DFT results

compound	symmetry	case	lab value	theory	remark	result
Zn2TeS	Pmc21	-	-	PET-OMat-S (machine-learned potential)	-	average lattice thermal conductivity at 300 K 9.778 W/mK; isotopically pure lattice thermal conductivity κ_pure at 300 K, averaged over x, y and z 10.21 W/mK
Ir2RuSi2	P-3m1, trigonal	-	-	PET-MAD-S 1.6 (machine-learned potential)	-	lowest ω_opt(Γ) (< 0 if imaginary) 125.4 cm^-1
Cd2InTlF4Cl2	I4mm, tetragonal	under 4 GPa pressure	-	DFT (r2SCAN)	-	volumetric change -7.417 %
Cd2Ir3Zr2	R-3m, rhombohedral	uniaxial strain ε = +1.2% along [1-100]	-	DFT (PBEsol)	-	near-Fermi-level density of states (DOS, window half-width ≈ 0.2 eV) 0.502 states/eV per atom; E_strained − E_unstrained 1.275 meV/atom; applied uniaxial stress (σ > 0 for tension) 1.798 GPa
Cd2Ca3Se4Te	Cm, monoclinic	-	-	SevenNet-l3i5 (machine-learned potential)	-	θ_D^el 211.9 K
GaSc2YC	P4/mmm, tetragonal	-	-	AM05	-	near-Fermi-level density of states (DOS, window half-width ≈ 0.2 eV) 0.263 states/eV per atom
In4Sb3Bi	P-43m, cubic	biaxially strained by +1.5% in the (001) plane	-	BEEF-vdW	-	E_strained − E_unstrained 2.157 meV/atom; average in-plane stress (tensile positive) 0.627 GPa
zinc-blende GaSb	F-43m	at 1 GPa	GaSb (4-coordinated, F-43m) at ambient pressure: bulk modulus = 56.1 GPa	DFT (PBEsol)	-	bulk modulus 57 GPa
Nb4TiTaSi4	P4/m, tetragonal	-	-	DFT (r2SCAN)	-	lattice parameter a 6.686 Å; lattice parameter c 3.501 Å; mass per unit volume 7.563 g/cm3; ⟨d_NN⟩ 2.521 Å; distance from silicon to the closest atom in its first coordination shell 2.408 Å; longest Si–X distance (X = first-shell neighbor) 2.688 Å
LaKSi2O6	Fm-3m, cubic	-	-	PBEsol+U	-	average electron effective mass 0.33 m0
Ti3ZrHf2N6	C2/m, monoclinic	under 12 GPa pressure	-	DFT (r2SCAN)	-	lowest ω_opt(Γ) (< 0 if imaginary) 100.2 cm^-1
CaNaRbH4	I4mm, tetragonal	-	-	OFR2	-	calculated minimum direct band gap 3.269 eV
TiSc2CaO6	R-3, rhombohedral	at the lattice parameters of CaSc2HfO6	-	DFT (r2SCAN)	-	calculated band gap 3.77 eV
SnV	I4/mmm, tetragonal	-	-	DFT (PBEsol)	-	ρ_ph(300 K) in the ab plane 30.27 μΩ cm; phonon contribution to the c-axis resistivity at 300 K 223.0 μΩ cm; electron-phonon coupling constant λ 0.456; electron mean free path (EMFP) at 300 K 3.513 nm
Au2CuLa	I4/mmm, tetragonal	-	-	DFT (PBEsol)	without LO-TO splitting	highest-frequency Γ mode without LO–TO splitting 138 cm^-1
WSi	P4/nmm, tetragonal	-	-	PET-OMAD-S (machine-learned potential)	without LO-TO splitting	highest-frequency Γ mode without LO–TO splitting 374 cm^-1